Computed values

Q: What does r2SCAN give for Co3PdSi4 [R3]?
A: The ΔHf is -0.38 eV/atom.

Task: estimate the GAM result for HfNb2 [P-62m].
Answer: ΔHf 0.27 eV/atom